Compound & Theory & Remark & Log10 of the forward rate constant in s⁻¹ (200 °C, per site at unit coverages) & Log10 of the forward rate constant in s⁻¹ (300 °C, per site at unit coverages) & Log10 of the forward rate constant in s⁻¹ (400 °C, per site at unit coverages) & Log10 of the backward rate constant in s⁻¹ (300 °C, per site at unit coverages) \\
\hline
the reaction NH3* + Cl* → NH2* + HCl* on Ni-terminated δ-Ni2Si(100) (axes b < a < c) & harmonic transition-state theory on r2SCAN+rVV10//rev-vdW-DF2 & the same calculation in rev-vdW-DF2 missed its lab check on barriers & -1.7 & 0.7 & 2.4 & 10.7 \\